DFT results

We ran HSE on Sn2Al3CoZr3(10-10) surface (P-62m, no. 189) (18.1 Å slab) and found that its vacuum work function is 3.74 eV.
When a 2D slab of CuSO4 is calculated with SOGGA, the E_vac − E_VBM is 7.04 eV.